Calculated properties

* MoRu2Al [Fm-3m, no. 225]: DFT (PBE) electronic DOS in a window of about ±0.2 eV centered on the Fermi energy 0.968 states/eV per atom, average Fermi velocity 2.390 10⁵ m/s, direction-averaged Drude plasma frequency 3.643 eV, direction-averaged ρλ 10.54 10⁻¹⁶ Ω m², G_Hill 85.24 GPa, Hill-averaged Young's modulus 229.1 GPa
* RhCu [Cmmm, no. 65]: DFT (PBE) electronic DOS in a window of about ±0.2 eV centered on the Fermi energy 1.302 states/eV per atom, average Fermi velocity 3.469 10⁵ m/s